Simulation summary

Ti2Zn5Al [I4/mmm] by r²SCAN → total magnetic moment per atom 0.00 Bohr magnetons per atom
MoNiPt [Pmmn] by r²SCAN → total magnetic moment per atom 0.00 Bohr magnetons per atom
Na2S·5H2O [Cmcm] by r²SCAN → total magnetic moment per atom 0.00 Bohr magnetons per atom
TlTiSbO6 [P312] by r2SCAN+rVV10 → total magnetic moment per atom 0.00 Bohr magnetons per atom
NaCd26Se26I [F-43m] by HSEsol → total magnetic moment per atom 0.00 Bohr magnetons per atom
cubic Yb2Ge2O7 by r²SCAN (remark: the magnetic order is undecided) → total magnetic moment per atom 0.18 Bohr magnetons per atom
Pr2IrCu [P2_1/m] by PBEsol (remark: 4f moments left out) → total magnetic moment per atom 0.00 Bohr magnetons per atom
KBa5(BO3)3Te [I4/mcm] by HSE06 → total magnetic moment per atom 0.00 Bohr magnetons per atom
V5S9 [Cm] by r²SCAN (remark: the magnetic order is undecided) → total magnetic moment per atom 0.14 Bohr magnetons per atom
CsTiS2 [Immm] by r²SCAN (remark: the magnetic order is undecided) → total magnetic moment per atom 0.00 Bohr magnetons per atom
CoRu2Zn [P-6m2] by r²SCAN (remark: the magnetic order is undecided) → total magnetic moment per atom 0.40 Bohr magnetons per atom
Ba2Bi2O5 [Pbam] by r²SCAN → total magnetic moment per atom 0.00 Bohr magnetons per atom
CaMg2N2 [P-3m1] by r2SCAN+rVV10 → total magnetic moment per atom 0.00 Bohr magnetons per atom
CaPbBi2Mn4Al2O16 [Pm] by r2SCAN+U+rVV10 → total magnetic moment per atom 0.00 Bohr magnetons per atom
Sr8Ca7PdO16 [P-1] by r2SCAN0 → total magnetic moment per atom 0.00 Bohr magnetons per atom
ordered MgHf0.5Ti0.5O3 [Ibca] by r2SCAN+U → total magnetic moment per atom 0.00 Bohr magnetons per atom